- Mg2Zn2Se3Te (Cm), Sb substituting for Se (next to 1 Mg and 3 Zn), 1 in 12: mBJ net μ_spin per cell 1 Bohr magnetons, maximum local spin moment 0.267 Bohr magnetons
- Mn₂AuN (No. 166): GGA-PBEsol lowest zone-centre optic mode frequency (negative when imaginary) 83.52 1/cm
- CoCuAl₂ (No. 225), (110) slab, t_film = 4.1 Å: LDA mean density of states in a window of roughly ±0.2 eV centred on E_F 0.878 states/eV per atom
- Cr₂Mn₃Al (No. 123): HSE12 mean density of states in a window of roughly ±0.4 eV centred on E_F 0.206 states/eV per atom
- anti-bixbyite Zn₃N₂, point defect Al(Zn), substitution level 1/24: GGA-PBEsol calculated HOMO-LUMO gap 0.000 eV
- Ta2Se (P4/nmm), Ca substituting for Ta (13-fold site), 1 in 16: r2SCAN+D3(BJ) mean density of states in a window of roughly ±0.4 eV centred on E_F 0.398 states/eV per atom
- Y₂NiZn (No. 225): LDA mean density of states in a window of roughly ±0.2 eV centred on E_F 0.594 states/eV per atom, ⟨v_F⟩ 4.038 10⁵ m/s
- Na₂ScSbSe₂S₂ (No. 10): PET-OMat-S+D3(BJ) (machine-learned potential) volume per atom 22.2 Å³ per atom